DFT results

Formula  Space group  System  Functional  Remark  Result
KRhTe2  R-3m  neutral oxygen interstitial, 28-atom simulation cell, with respect to the elemental phases  WC  doubtful: it includes the strain energy of another functional's geometry  formation energy -2.00 eV
RuZnSn4  I4/mcm  neutral zinc vacancy defect, 24 atoms/cell  HSE06  doubtful  density of states within about 0.4 eV of the Fermi level 0.203 states/eV per atom
Ca2Ni3O8  C2/m  -  LDA  -  calculated smallest direct gap 0.615 eV
ZrTi4Mn  C2/m  tantalum at the zirconium position, doped with 25% tantalum  LDA  -  density of states within about 0.4 eV of the Fermi level 1.076 states/eV per atom
antiperovskite Rb3AuO  Pm-3m  selenium at the oxygen position, site fraction 1/7  r2SCAN  -  mean distance from the doped site to its 6 nearest neighbours 3.270 Å; change in volume per atom 2.854 %
CsRbY2Se4  P-6m2  neutral Rb-on-Cs antisite, 32-atom cell  MGGAC  -  calculated widest gap near the Fermi level 2.785 eV; calculated gap between filled and empty levels 2.785 eV
PtN2O2  R-3m  silver at the platinum position, site fraction 1/7  HSE06  -  calculated widest gap near the Fermi level 1.447 eV; calculated gap between filled and empty levels 0.000 eV; net spin moment of the cell 2.999 μB; largest spin moment on one atom 0.685 μB
SnMoSe4  Cm  -  rVV10  -  volume 24.5 Å³ per atom
ordered Sc0.25Ga0.25Al0.5N  Pm  -  GW (G₀W₀@PBEsol)  -  calculated band gap 4.25 eV
CsCl-type VRu  -  bismuth at the ruthenium position, site fraction 1/16  SOGGA  -  substitution energy 2.85 eV
Gd2ZrO5  Cmcm  -  PBEsol  -  electron effective mass 1.27 electron masses
PdNiAuIn2 (11-20)  P3m1  8.8 Å thin film  HISS  -  work function 4.50 eV